First-principles data

compound; system; theory; remark; result
gaseous Ga(HCOO)F2; -; ωB97X-D3(BJ); -; magnitude of the dipole moment 3.45 D
silanol-terminated SiO₂ (α-cristobalite, (101) face) with 4.9 single ≡Si–OH sites per nm²; "C atom (in C12H34HfN4; bonded to 2 H, N and C; one of 4 alike) of reacted Hf(NEtMe)4 (turned into C12H34HfN4 (with H2 from the slab, on O)), θ = 0.61 nm⁻²"; r2SCAN ΔSCF on r2SCAN+rVV10 geometries; "not checked against measurements; other products may be lower"; "C 1s core-level shift with respect to C bound to 2 H, N and C in gaseous TEMAH 1.05 eV; initial-state part of the C 1s shift (relative to C bonded to 2 H, N and C in gaseous Hf(NEtMe)4) 1.55 eV; final-state (screening) part of the C 1s shift (relative to C bonded to 2 H, N and C in gaseous Hf(NEtMe)4) -0.50 eV"
adsorbate-free W (110) facet; "surface W atom (bonded to H and 10 W, and to C of the adsorbate; level with the adsorbate-free surface's top heavy atom; one of 3 alike) beside intact adsorbed Ru(EtCp)2, θ = 0.88 nm⁻²"; PBEsol ΔSCF on r2SCAN+rVV10 geometries; "its lab check passed, but had no case like this; partly dissociated, with a bond stretched by over 18%"; "binding energy Eb of the tungsten 4f7/2 level with respect to the Fermi energy after calibration to one experimental line 31.28 eV; W 4f7/2 relative binding energy (substrate line set to zero) -0.11 eV"
bare (0001) face of ruthenium; bis(ethylcyclopentadienyl)ruthenium adsorbed, at a gas pressure of 10 Pa, in a 1.01 nm² simulation cell; transition-state theory on optB88-vdW//r2SCAN+rVV10; "not checked against measurements; crowded by its periodic images; the adsorbed molecule has a nearly broken bond"; log10 of the fractional coverage of physisorbed or chemisorbed intact molecules in equilibrium with the gas at 250 °C, not counting reactions 0.0